SrTiO₃(001) (tetragonal, TiO₂-terminated), bare before adsorption of 7.4 HF per nm², removal of one surface atom as SrF2(g), 1.21 nm² cell by RPBE//r²SCAN+rVV10 (remark: not checked against measurements; a rebuilt layer, which a real surface needn't reach; an upper bound) => energy cost of removal at the easiest site found, with any ligands abstracted from the surface 3.00 eV